Simulation summary

According to PBE+D3(BJ), MoTi3S7Se [P3m1] (ε = +3.6% along [11-20], all other strain components zero) has an elastic strain energy of 10.68 meV/atom and a uniaxial stress σ (positive in tension) of 5.277 GPa.
According to PBE+D3, silver copper tin selenide (AgCuSnSe3) [Cm] has a V/N of 25.5 A^3/atom.
At the DFT-LDA level, cesium yttrium bromide (Cs3YBr6) [Fm-3m] (external pressure of 6 GPa) (remark: doubtful) shows a harmonic mean of the directional hole effective masses of 0.696 m_e.
At the rigid-ion Morse (force field) level, ordered BaZr0.5Ti0.5O3 [P4/mmm] (+1% equibiaxial strain in (110)) shows a V/N of 13.9 A^3/atom.
At the r²SCAN level, Zr3WMo2N6 [P3m1] shows a density of electronic states g(E) within roughly 0.4 eV on either side of the Fermi level of 0.425 states/eV per atom.
According to GGA-PBEsol, CrFeCuGa [P4mm] has a density of electronic states g(E) within roughly 0.4 eV on either side of the Fermi level of 0.812 states/eV per atom and a maximum site-projected spin moment of 2.848 μ_B.
At the SevenNet-l3i5 (machine-learned potential) level, ordered Sr0.5Ca0.5HfO3 [I-42m] shows a softest optical mode frequency at q = 0 (negative if unstable) of -129.5 1/cm.
At the r²SCAN level, cesium magnesium tribromide [P6_3/mmc] shows a harmonic mean of the directional hole effective masses of 1.442 m_e.
At the PET-OMat-S (machine-learned potential) level, Mg2Mn2N [P4/mmm] (remark: not the ground state; without LO-TO splitting) shows a highest phonon wavenumber at q = 0 (without LO–TO splitting) of 500 1/cm.
According to GGA-PBEsol, alpha-trisilicon tetranitride (-2.25% biaxial strain parallel to (0001), zero out-of-plane strain) has a harmonic mean of the directional hole effective masses of 1.443 m_e and an average in-plane stress (σxx + σyy)/2 (tensile > 0) of -13.23 GPa.
At the r²SCAN level, Pb3F5I [Cmc2_1] (applied [010]–[100] shear of +3.6%) shows an average nearest-neighbor distance of 2.487 Å, a shortest Pb nearest-neighbour distance of 2.311 Å and a first-shell Pb bond distance (max.) of 2.990 Å.
At the GGA-PBEsol level, zirconium tantalum silicide (ZrTaSi4) [F222] ([001] axis strained uniaxially by +1%) shows a V/N of 15.3 A^3/atom.
At the PET-MAD-S 1.6 (machine-learned potential) level, germanium(IV) nitride [P31c] (external pressure of 4 GPa) shows a softest optical mode frequency at q = 0 (negative if unstable) of 114.9 1/cm.
At the GGA-PBE level, barium titanium niobium oxide (Ba2TiNbO6) [P4/mmm] shows a crystal density of 6.231 g/cm³, an average nearest-neighbor distance of 2.198 Å, an a-axis lattice constant of 4.085 Å, a c lattice constant of 8.166 Å and a mean Ba-site bond distance (CN = 12) of 2.889 Å.
At the PET-OMat-S (machine-learned potential) level, Co3RuGeSi3 [R3] (remark: without LO-TO splitting) shows a highest phonon wavenumber at q = 0 (without LO–TO splitting) of 402 1/cm.
According to GGA-PBEsol, WHfEuNaO6 [F-43m] (remark: doubtful) has a density of electronic states g(E) within roughly 0.2 eV on either side of the Fermi level of 0.304 states/eV per atom and a DOS spin polarization near EF of 30.19 %.